According to PBE0-D3(BJ)//ωB97X-D3(BJ), gaseous MnBr3 (name: manganese tribromide) (remark: not checked against measurements) has an ionisation energy (vertical) of 10.09 eV, an adiabatic IE with rearrangement upon ionization of 9.48 eV, a vertical electron affinity of 3.97 eV, an adiabatic EA of 4.54 eV and a VDE (anion) of 4.81 eV.